1. BaCuRuAs2 (I-4m2), +1.5% biaxial strain in the (001) plane: r2SCAN lattice constant a 4.158 Å, lattice constant c 12.51 Å, density 6.939 g/cm³, mean distance to the nearest neighbour 2.646 Å, shortest distance from Ru to its first shell of neighbours 2.439 Å, longest distance from Ru to its first shell of neighbours 2.439 Å
2. ordered PbS0.2Te0.8 (I4/mmm): PBE lattice constant a 4.579 Å, lattice constant c 32.24 Å, density 7.757 g/cm³, mean distance to the nearest neighbour 3.151 Å, shortest distance from S to its first shell of neighbours 2.977 Å, longest distance from S to its first shell of neighbours 3.238 Å
3. HfSiO4 (Pmmm), at 5 GPa: r2SCAN lattice constant a 2.943 Å, lattice constant b 6.356 Å, lattice constant c 6.491 Å, density 7.401 g/cm³, mean distance to the nearest neighbour 1.874 Å; vs experiment: HfSiO4 (phase not stated) at ambient pressure: density = 6.97 g/cm³
4. rhombohedral BaTiO3 (R3m): PBEsol lattice constant a 5.650 Å, lattice constant c 6.941 Å, density 6.054 g/cm³, mean distance to the nearest neighbour 2.068 Å; vs experiment: a = 5.656, c = 6.951 Å (rhombohedral, hexagonal axes); BaTiO3 (tetragonal, P4mm): density = 6.08 g/cm³ (293 K)
5. NiAgAl3 (P3m1), +2.4% biaxial strain in the (0001) plane: PBE lattice constant a 4.325 Å, lattice constant c 15.29 Å, density 4.978 g/cm³, mean distance to the nearest neighbour 2.472 Å, shortest distance from Al to its first shell of neighbours 2.357 Å, longest distance from Al to its first shell of neighbours 2.992 Å
6. KNi2PBr (I4mm), at 1 GPa: PBE lattice constant a 3.660 Å, lattice constant c 14.93 Å, density 4.439 g/cm³, mean distance to the nearest neighbour 2.536 Å, shortest distance from Ni to its first shell of neighbours 2.185 Å, longest distance from Ni to its first shell of neighbours 2.185 Å
7. BiInSb2Te6, sheet: PBEsol lattice constant a 4.271 Å, lattice constant b 7.364 Å, mean distance to the nearest neighbour 2.983 Å, height between the outermost atoms 7.346 Å
8. Al4S3Se3 (P2/m), -0.75% uniaxial strain along [100]: PBE+D3(BJ) lattice constant a 6.112 Å, lattice constant b 3.566 Å, lattice constant c 9.022 Å, density 3.725 g/cm³, mean distance to the nearest neighbour 2.393 Å, shortest distance from Se to its first shell of neighbours 2.432 Å
9. Mg2Er3Cr13 (R-3m): PBE lattice constant a 5.102 Å, lattice constant c 36.16 Å
10. ReTe2 (Pa-3): PBE lattice constant a 6.565 Å, density 10.36 g/cm³, mean distance to the nearest neighbour 2.708 Å, shortest distance from Te to its first shell of neighbours 2.708 Å, longest distance from Te to its first shell of neighbours 3.014 Å; vs experiment: ReTe2 (orthorhombic, Pbca): density = 9.712 g/cm³ (calculated from lattice constants)
11. C14 ZrMn2, no spin: PBEsol lattice constant a 4.854 Å, lattice constant c 8.071 Å, density 8.110 g/cm³, mean distance to the nearest neighbour 2.552 Å; vs experiment: ZrMn2 (C14, P63/mmc): a = 5.03 Å (X-ray diffraction)
12. ZnSiO3 (C2/m), at 6 GPa: PBE lattice constant a 14.38 Å, lattice constant b 2.752 Å, lattice constant c 5.202 Å, density 4.681 g/cm³, mean distance to the nearest neighbour 1.775 Å, mean distance from the Zn site to its 3 nearest neighbours 1.923 Å; vs experiment: ZnSiO3 (amorphous) at ambient pressure: density = 3.86 g/cm³ (glass)